Computed values

When Cl on O's site in amorphous InGaZnO4 of low density (4.75 g/cm³) (at an O site originally bonded to Ga at 1.83 Å, Zn at 2.00 Å, In at 2.06 Å) is calculated with DD-PBE0 (remark: a learned potential made the glass; not checked against measurements; one site in one model; the ion has left its site, so it's more like an interstitial near a neutral vacancy), the transition level below conduction band (+1/-1) is 0.32 eV.